formula, case, functional, remark, Hirshfeld charge on the Rh in the product [e]
HBr oxidative addition at Rh(Me-amd)(CO)2 forming RhH(Me-amd)Br(CO)2 in the gas phase, "Me-amd: N,N'-dimethylacetamidinate", ωB97X-D3(BJ), the path may end in a higher isomer of the product, 0.37
Rh(acac)(CO) + HF → RhH(acac)F(CO) (gas-phase oxidative addition), acac: acetylacetonate, ωB97X-D3(BJ), "a species has a lower, rearranged form", 0.47
homogeneous gas reaction in which Rh(CH2CHCH2)(CO)2 oxidatively adds HBr to afford RhH(CH2CHCH2)Br(CO)2, -, ωB97X-D3(BJ), the path may end in a higher isomer of the product, 0.31